rhombohedral Ag2 Au2 Cu1 Sn1 (R3m) by SOGGA (remark: doubtful: it includes the strain energy of another functional's geometry) => ΔH_f 0.16 eV/atom